First-principles data

With mTASK, we obtain for a (11-20)-oriented AsGaIn2P2 surface (P-3m1) (film thickness 9.5 Å) a mean density of states in a window of roughly ±0.2 eV centred on EF of 0.245 states/eV per atom.
With DFT-PBEsol, we obtain for ordered InSb2O4Br0.5Cl0.5 (I4/mmm) a direction-averaged optical dielectric constant of 6.482, an absorption edge at α = 10 μm⁻¹ of 2.926 eV, a R(589 nm) of 23.06 %, a refractive index at 589 nm of 2.846, an extinction coefficient at 589 nm of 0.075 and a refractive index at 193 nm of 1.680.